{"formula": "Zr2Ni2Ga", "sg": "Cmmm", "xc": "DFT-HSE06", "DOS near EF (about ±0.2 eV) [states/eV per atom]": 0.596}
{"formula": "tetragonal CdCu2S4Si", "sg": "I-42m, #121", "xc": "PET-OMAD-S (machine-learned potential)", "remark": "without LO-TO splitting", "highest Γ-point phonon frequency [cm^-1]": 504}
{"formula": "triclinic Cu4SSe7Sn2Zn2", "sg": "P1, #1", "xc": "PBEsol+D3(BJ)", "remark": "doubtful: it includes the strain energy of another functional's geometry", "mixing energy relative to Cu2ZnSnS4 and Cu2ZnSnSe4 in the Pmn21 structure [meV atom⁻¹]": 2.290}
{"formula": "orthorhombic silver(III) oxide", "sg": "Fdd2, #43", "case": "uniaxial strain ∥ [001]: +3%", "xc": "vdW-DF2", "total energy per atom referenced to zero strain [meV atom⁻¹]": 1.261, "uniaxial stress σ (positive in tension) [GPa]": 0.817}